Computed values

Calculations on wz-ZnO with Al and compensating vacancies on 4.17% and 2.08% of the cation lattice sites, respectively (stress-free, one quasi-random Zn45Al2O48 cell) with HSE (remark: the same calculation in r2SCAN+rVV10 missed its lab check) yield an ε∞,⊥ of 3.63 and a high-frequency relative permittivity ε∞ along c of 3.69. Calculations on Ca-Sn co-doped wurtzite AlN with 25% Ca and 25% Sn on the cation sites (stress-free, one quasi-random Al24Ca12Sn12N48 cell) with GGA-PBEsol (remark: the same calculation in r2SCAN+rVV10 missed its lab check; the gap is narrow, which makes responses unsure) yield an ε∞,⊥ of 5.94 and a high-frequency relative permittivity ε∞ along c of 6.27.